Within r²SCAN with HSE06 band edges + a polaron self-interaction correction, Cd on Ga's site in GaAl7N8 (Cm) (an ordered alloy) (remark: may be too deep; the host's gap may be too narrow; this method missed its lab check) is found to have an E(0/-) - E_VBM of 1.29 eV and an E_CBM - E(0/-) of 3.93 eV.
Within dielectric-dependent range-separated hybrid r²SCAN, Se-site C in free-standing 2H-MoSe2 single layer (remark: the defect holds the carrier little better than the perfect sheet does; such values missed their lab check) is found to have an E(-/2-) - E_VBM of 2.61 eV, an E_CBM - E(-/2-) of -0.18 eV and an ε(-1/-2) vs. vacuum of -3.37 eV.
Within HSE06 hybrid DFT, a Fe_i center in FeSi-type RuSi (remark: an unsure finite-size correction; a lower state may be missing; spin-orbit coupling matters here, and is left out; less sure for a partly filled d or f shell; this method missed its lab check) is found to have an E(+/0) - E_VBM of 0.32 eV, an E_CBM - E(+/0) of 0.43 eV, an E(0/-) - E_VBM of 0.58 eV and an E_CBM - E(0/-) of 0.17 eV.
Within G0W0@r²SCAN + r²SCAN relaxation energies, a Ta_Si center in alpha-N4Si3 (at the 6c position, 4 × N at ⟨d⟩ = 1.74 Å) (remark: spin-orbit coupling matters here, and is left out; less sure for a partly filled d or f shell; the host's gap may be too narrow; not converged with the cell's size; not checked against measurements) is found to have an E(+/0) - E_VBM of 3.79 eV.
Within r2SCAN meta-GGA, a Mn_Hf center in baddeleyite-type HfO2 (lowest-energy structure taken separately for each charge) (remark: not checked against measurements) is found to have an E(0/-) - E_VBM of 1.77 eV, a pressure coefficient of ε(0/-1) − EV of 33 meV/GPa and a pressure coefficient of the (0/-1) transition level relative to the conduction band, as depth below the CBM of -27 meV/GPa.
Within DD-r²SCAN, F_O–V_O in cubic O3Sc2 (Ia-3, #206) (lowest-energy structure taken separately for each charge) (remark: its two charges lie on unlike sites or axes; not checked against measurements) is found to have an E(0/-) - E_VBM of 6.16 eV, a pressure coefficient of ε(0/-1) − EV of 20 meV/GPa and a pressure coefficient of the (0/-1) transition level relative to the conduction band, as depth below the CBM of -12 meV/GPa.
Within HSE06 hybrid DFT, a Li_Ga center in hexagonal GaN (lowest-energy structure taken separately for each charge) (remark: not checked against measurements) is found to have an E(0/-) - E_VBM of 0.63 eV, a pressure coefficient of ε(0/-1) − EV of -7 meV/GPa and a pressure coefficient of the (0/-1) transition level relative to the conduction band, as depth below the CBM of 45 meV/GPa. Experiment gives GaN (P63mc) a defect level above the valence band of 0.75 eV (for Li, acceptor, approximate, from broad PL band assuming conduction band to acceptor recombination, photoluminescence).
Within HSEsol, Pt on Si's site in α-quartz SiO2 (P3221) (in its lowest form at each charge) (remark: a doubtful state; not checked against measurements) is found to have an E(0/-) - E_VBM of 3.32 eV.